Computed values

We ran PBE+U on strontium manganese oxide (Sr₄Mn₉O₁₇) (C2) and found that its maximum local spin moment is 4.400 μB.
When titanium tantalum oxide (TiTaO₄) (Cmmm) (biaxial ε_∥ = +0.5%, (100) plane) is calculated with DFT-LDA, the net magnetization is 0.00 Bohr magnetons per atom.
When lanthanum iridium phosphide (LaIrP) (I4₁md) (biaxial ε_∥ = -2.25%, (110) plane) is calculated with SCAN, the density of states within about 0.2 eV of the Fermi energy is 0.671 states/eV per atom.
We ran DFT (r2SCAN) on GaAlP2 (P3m1) (-0.8% uniaxial strain along [0001]) and found that its reciprocal of the direction-averaged inverse hole effective mass is 0.361 m_e.
When Hg4Se3Te (P3m1) is calculated with SevenNet-l3i5 (machine-learned potential), the atomic volume is 32.5 A^3/atom.
We ran rev-vdW-DF2 on tin zinc oxide (SnZnO₂) (C2/m) and found that its atomic volume is 15.4 A^3/atom.
When Mg2 S1 Se1 (P4̄m2) is calculated with RPBE, the calculated lowest direct band-gap energy E_dir is 2.953 eV.
We ran HSEsol on ZnSnSb2 (I-42d) and found that its calculated band gap E_g is 0.50 eV. In experiments on ZnSnSb2 (I-42d), the band gap is 0.4 eV (chalcopyrite, 298 K).